{"formula": "Hf2PtSe3Te3", "sg": "Cm", "case": "sheet, 2 layers", "xc": "rVV10", "EA [eV]": 4.7}
{"formula": "Cu₂MgSiSSe₃", "sg": "Cm, No. 8", "case": "(010) surface plane, 7.9 Å thin film", "xc": "PBEsol+D3", "EA [eV]": 3.8}
{"formula": "strontium diiodide", "sg": "R3̄m, No. 166", "case": "2D sheet, number of layers: 2", "xc": "rVV10", "EA [eV]": 3.0}
{"formula": "Sr₂Sb₂Te", "sg": "I4/mmm, No. 139", "case": "(100) surface plane, 8.6 Å thin film", "xc": "r²SCAN+SOC", "EA [eV]": 3.8}
{"formula": "BeRbI₃", "sg": "C2/m, No. 12", "case": "(001) surface plane, 18.0 Å thin film", "xc": "HISS", "EA [eV]": 1.4}
{"formula": "zirconium disulphide", "case": "2D sheet", "xc": "LDA", "EA [eV]": 5.5}
{"formula": "Zn₂Ba₂O₂SeTe", "sg": "P3m1, No. 156", "case": "(112̄0) surface plane, 4.2 Å thin film", "xc": "r2SCAN", "EA [eV]": 1.5}
{"formula": "CaP4", "sg": "P21/c", "case": "(010) surface, 5.2 Å film", "xc": "BLYP", "EA [eV]": 4.2}
{"formula": "Ti₂HfSiO₈", "sg": "Cmm2, No. 35", "case": "(010) surface plane, 9.7 Å thin film", "xc": "HSE06", "EA [eV]": 5.2}
{"formula": "MgLiKO₂", "sg": "C2/m, No. 12", "case": "(100) surface plane, 9.3 Å thin film", "xc": "HISS", "EA [eV]": 1.1}
{"formula": "Ga₄NP₃", "sg": "P3m1, No. 156", "case": "(112̄0) surface plane, 3.7 Å thin film", "xc": "HSE06", "EA [eV]": 3.1}
{"formula": "ordered InP₀.₅As₀.₅", "sg": "Cm, No. 8", "case": "(010) surface plane, 10.6 Å thin film", "xc": "r2SCAN", "EA [eV]": 4.0}
{"formula": "thorium nitride fluoride", "sg": "R3̄m, No. 166", "case": "(101̄0) surface plane, 3.4 Å thin film", "xc": "sX-LDA", "EA [eV]": 3.8}
{"formula": "SnGaBaH", "sg": "P3m1, No. 156", "case": "(112̄0) surface plane, 9.0 Å thin film", "xc": "HISS+SOC", "EA [eV]": 3.2}
{"formula": "AlGaSrSe₄", "sg": "P4/nbm, No. 125", "case": "(101) surface plane, 7.2 Å thin film", "xc": "PBEsol+D3", "EA [eV]": 3.5}
{"formula": "ordered ZnSe₀.₆Te₀.₄", "sg": "R3m, No. 160", "case": "(112̄0) surface plane, 8.2 Å thin film", "xc": "BLYP", "EA [eV]": 3.6}
{"formula": "Ra₂AsI", "sg": "R3̄m, No. 166", "case": "(112̄0) surface plane, 9.8 Å thin film", "xc": "PBEsol", "EA [eV]": 2.2}
{"formula": "Sr₂SbBr", "case": "film, in (001) orientation,, t_film ≈ 10 Å, surface ∥ parent {100}_cubic", "xc": "HISS", "EA [eV]": 2.5}
{"formula": "Bi2O2S", "sg": "Pnnm", "case": "(100) surface, 5.7 Å film", "xc": "r²SCAN+rVV10", "EA [eV]": 4.0}
{"formula": "HgCuAgSiS₄", "sg": "I4̄, No. 82", "case": "(100) surface plane, 5.5 Å thin film", "xc": "PBEsol", "EA [eV]": 4.7}
{"formula": "CuBSSe", "sg": "Cc, No. 9", "case": "(010) surface plane, 7.2 Å thin film", "xc": "BEEF-vdW", "EA [eV]": 4.1}
{"formula": "NbNa₃Se₄", "sg": "I4̄3m, No. 217", "case": "(001) surface plane, 18.4 Å thin film", "xc": "MS2", "EA [eV]": 4.3}
{"formula": "tellurium disulfide", "sg": "C2, No. 5", "case": "2D sheet, number of layers: 4", "xc": "rev-vdW-DF2", "EA [eV]": 4.3}
{"formula": "FeRbCs₂F₆", "sg": "Fm3̄m, No. 225", "case": "(110) surface plane, 13.0 Å thin film", "xc": "r2SCAN", "EA [eV]": 3.3}
{"formula": "HfSeTe", "sg": "C2/m, No. 12", "case": "2D sheet, layer count 1", "xc": "HSE06+D3(BJ)", "remark": "doubtful: this k-mesh is coarse for a metal", "EA [eV]": 4.7}
{"formula": "Ca₂SCl₂", "sg": "R3̄m, No. 166", "case": "2D sheet, layer count 1", "xc": "LDA", "EA [eV]": 3.8}
{"formula": "MgCdI4", "sg": "P2/m", "case": "sheet, 2 layers", "xc": "HSE06+D3", "EA [eV]": 3.8}
{"formula": "Ag₂TeI₆", "sg": "P3̄1m, No. 162", "case": "2D sheet, number of layers: 4", "xc": "r²SCAN+D3(BJ)", "EA [eV]": 4.6}
{"formula": "InGaSb2", "sg": "I-42d", "case": "(110) surface, 11.2 Å film", "xc": "MS-PBEl", "EA [eV]": 3.9}
{"formula": "Rb2MoO2S2", "sg": "C2/c", "case": "(001) surface, 8.4 Å film", "xc": "sX-LDA", "EA [eV]": 3.2}
{"formula": "theta-Al2O3", "sg": "C2/m", "case": "(100) surface, 22.9 Å film", "xc": "PBEsol", "EA [eV]": 2.5, "observed": "Al2O3 (amorphous): electron affinity 3 eV"}
{"formula": "ZrSHBr", "case": "2D sheet", "xc": "PBEsol", "remark": "doubtful", "EA [eV]": 4.6}